compound & case & functional & remark & molecular adsorption energy, E(surface + molecule) − E(surface) − E(molecule) [eV] \\
\hline
clean tungsten (110) surface & MoOCl4 adsorbed on a full inhibitor layer of pyridine (bound by pyridine → C5H4N* + ½ H2; 4.7 per nm²), slab cell with a surface area of 1.48 nm² & optB88-vdW//r2SCAN+rVV10 & not checked against measurements; the adsorbed precursor is ionized, so this holds only at about one per cell & -2.42 \\
methylated amorphous SiO2 (a model of SiOCH), with 2.8 Si-CH3 and 1.4 OH per nm² & SiHCl3 adsorbed, 1.45 nm² cell & ωB97M-V//r2SCAN+rVV10 & not checked against measurements; one patch of a glass that a learned potential made; the slab may have a lower form & -0.54 \\
amorphous HfO2 with 6.7 OH per nm² & dimethylbis(methylcyclopentadienyl)hafnium adsorbed on a full inhibitor layer of aniline (bound by aniline + OH* → C6H6N* + H2O; 4.2 per nm²), 1.19 nm² cell & r2SCAN+rVV10 & not checked against measurements; crowded by its periodic images; one patch of a glass that a learned potential made & -0.71 \\
amorphous Al2O3 with 7.2 OH per 100 Å² of surface & MoCl5 adsorbed on a full inhibitor layer of iodoethane (bound by EtI + H* → C2H5* + HI; 4.5 per nm²), less one molecule per cell,, slab cell with a surface area of 1.11 nm² & rev-vdW-DF2//r2SCAN+rVV10 & not checked against measurements; a better pose may have been missed; one patch of a glass that a learned potential made; the slab has a lower form & -0.62 \\
clean molybdenum (110) surface & FC6H4NH2 adsorbed, slab cell with a surface area of 1.12 nm² & optB88-vdW//r2SCAN+rVV10 & not checked against measurements & -2.78 \\
TiN(111), with a full layer of O in the places of the next N, and H on one O in three & tetrakis(dimethylamido)hafnium adsorbed on a full inhibitor layer of trimethoxy(propyl)silane (bound by Si(nPr)(OMe)3 + H* → SiC5H13O2* + CH4O; 1.8 per nm²), less one molecule per cell,, 1.62 nm² cell & optB88-vdW//r2SCAN+rVV10 & not checked against measurements & -1.30 \\
non-crystalline Si3N4 with 4.3 surface NH2 and 4.3 surface NH per square nanometer & 2,2,6,6-tetramethyl-3,5-heptanedione (enol) adsorbed, slab cell with a surface area of 2.33 nm² & optB88-vdW//r2SCAN+rVV10 & not checked against measurements; one patch of a glass that a learned potential made; the slab has a lower form & -1.03 \\
clean copper (111) surface & dichlorobis(cyclopentadienyl)hafnium adsorbed on a full inhibitor layer of butanethiol (bound by BuSH → C4H9S* + ½ H2; 6.1 per nm²), less one molecule per cell,, slab cell with a surface area of 1.48 nm² & rev-vdW-DF2//r2SCAN+rVV10 & not checked against measurements & -0.53 \\
Ru(0001)-(1×1)-H with H in fcc sites & MoO2Cl2 adsorbed, slab cell with a surface area of 1.01 nm² & r2SCAN+rVV10 & not checked against measurements & -0.48 \\